Computed values

- Ag2Au2SnPbO4 (C2, #5): GGA-PBEsol (remark: doubtful) direction-averaged optical dielectric constant 9.703, long-wavelength index of refraction (isotropic average) 3.115
- Hf4CO3 (P4/mmm, #123): DFT-LDA D(E) averaged from about 0.2 eV below to about 0.2 eV above EF 0.381 states/eV per atom
- V3Co2Ir (C2/m, #12): GGA-PBEsol ΔEf -0.28 eV/atom
- Cs3RbAu2Bi2 (Pm, #6): PBEsol+D3(BJ) (remark: doubtful: it relaxed to a cell whose proportions differ from the given one's by over 8%) ΔEf -0.41 eV/atom
- Hg4S3Se (Pmn21): DFT-LDA (remark: doubtful: it includes the strain energy of another functional's geometry) ΔEf -0.22 eV/atom
- PbTi2SnO6 (Amm2), +3.6% biaxial strain in the (001) plane: GGA-PBEsol (remark: doubtful) static dielectric constant κ 134.9
- Ba2AuCu (Fm-3m, #225): r²SCAN lowest optical-branch frequency at the BZ center (negative for an imaginary mode) 51.20 1/cm, electron-phonon coupling parameter 0.643, mean free path le of conduction electrons at 300 K 4.266 nm
- La4AuGa (P4/mmm, #123): GGA-PBEsol volume 27.5 A^3/atom
- CrB-type ZrAl: DFT-LDA lowest optical-branch frequency at the BZ center (negative for an imaginary mode) 128.1 1/cm
- AgH4MoNO4 (I-4, #82): vdW-DF-C09 ΔEf -1.07 eV/atom
- Li2Be2PBi (P4mm): r²SCAN CBM effective mass 0.31 m_0
- Zr2WSi2 (P4/mbm, #127): GGA-PBEsol theoretical energy band gap 0.00 eV
- Pd2AuCu2 (C2/m): DFT-LDA D(E) averaged from about 0.4 eV below to about 0.4 eV above EF 0.475 states/eV per atom
- KPtO6I (P312), +1.5% biaxial strain in the (11-20) plane: r2SCAN+D3(BJ) direction-averaged optical dielectric constant 3.767, long-wavelength index of refraction (isotropic average) 1.941
- MgLi2SiTe4 (I-42m, #121), -2% [100] uniaxial strain: r2SCAN0 theoretical min. direct gap 3.091 eV
- Rb3BAs2 (C2/c, #15): HSE shortest As–neighbor distance in the first coordination shell 1.871 Å, d_max from As to its first coordination shell 1.871 Å